Compound	Case	Functional	Remark	d(Mo–Al) for the 4th–6th nearest Al atoms [Å]	Mo–Al stretching force constant for the 4th to 6th nearest Al atoms [eV/Å²]
wurtzite aluminium nitride	molybdenum in an interstitial position, neutral	HSE06	from a small supercell, whose images affect the defect strongly	2.43	7.0